Calculated properties

formula	space group	method	formation enthalpy [eV atom⁻¹]
A15 SnZr3	Pm-3n	MACE-MPA-0 (machine-learned potential)	-0.39
Ba2O12V3Zr2	R-3	PBEsol	-2.87
BaIr6ScSi4	P6/mmm	PET-OMat-S (machine-learned potential)	-0.67
GaN3Sc2	C2/c	PBE	-1.22